First-principles data

With HSE06 on r2SCAN geometries, we obtain for an O atom (bonded to 3 In and 1 Zn; 3.41 Å from the defect) at an O vacancy (charge 0; the missing O was bonded to 1 In, 1 Ga and 1 Zn; nearest metals Ga at 1.4 Å, Zn at 1.8 Å, In at 2.2 Å, Zn at 3.0 Å and In at 3.5 Å) in low-density amorphous InGaZnO4 (5.24 g/cm³) (remark: such values missed their lab check; a learned potential made the glass) a C_Q (e²qQ/h) of ¹⁷O of 3.74 MHz.